DFT results

With r2SCAN meta-GGA, we obtain for Sc2BiAs (space group #166) a bulk modulus of 77 GPa.

With r2SCAN+U shifted to the HSE06 gap, we obtain for CsU(PO4)2 (space group #12) an onset of direct absorption at 1 per μm of 4.44 eV, a calculated onset above band gap of 0.39 eV, an onset of direct absorption at 10 per μm of 4.56 eV, a direct absorption at 589 nm of 0.00 per μm and an efficiency of an ideal solar cell 0.5 μm thick by direct absorption of 0.0 %.

Calculations on La6IrPd5 (space group Immm) with r2SCAN meta-GGA yield a mean Bader charge (La) of 1.39 e, a mean Bader charge (Ir) of -1.85 e and a mean Bader charge (Pd) of -1.30 e.

With r2SCAN+rVV10, we obtain for LiNpCl5 (space group #15) a nearest neighbours (Li–Cl) of 2.35 Å and a nearest neighbours (Np–Cl) of 2.57 Å.

With HSE06 hybrid DFT, we obtain for Nb3SeI4Br3 (space group #156) a calculated least direct gap of 1.49 eV, a calculated band gap with spin-orbit coupling of 1.38 eV and a calculated least direct gap with spin-orbit coupling of 1.38 eV.

With r2SCAN meta-GGA, we obtain for CeAl4C4 (space group #87) an energy of formation of -0.3 eV/atom.

Calculations on SmCuSb2 (space group #129) with r2SCAN meta-GGA yield a colour CIELAB (L*) of 75, a colour CIELAB (a*) of 2, a colour CIELAB (b*) of 1 and a colour CIELAB (C*) of 2.

Calculations on Mg5In6 (space group #2) with r2SCAN meta-GGA yield a reflectance (450 nm) of 79 %, a reflectance (550 nm) of 74 %, a reflectance (633 nm) of 71 % and a reflectance (650 nm) of 71 %.

With r2SCAN meta-GGA, we obtain for Sr2CuRuO6 (space group #8) a bulk modulus of 147 GPa.

With r2SCAN meta-GGA, we obtain for TiAgAuZn (space group F-43m) a states at the Fermi level per eV per atom of its element (Ti 3d) of 1.31, a states at the Fermi level per eV per atom of its element (Ag 4d) of 0.076, a states at the Fermi level per eV per atom of its element (Au 5d) of 0.083 and a states at the Fermi level per eV per atom of its element (Zn 3d) of 0.006.

With r2SCAN+U shifted to the HSE06 gap, we obtain for RbCo(SeO4)2 (space group P-1) a refractive index at long wavelengths of 1.82, an electronic permittivity of 3.31, a refractive index at 589 nm of 1.90, a birefringence at long wavelengths of 0.051, a birefringence at 589 nm of 0.082 and a Abbe number of 10.

With r2SCAN meta-GGA, we obtain for BaCaPt10 (space group #47) a calculated band gap with spin-orbit coupling of 0.00 eV.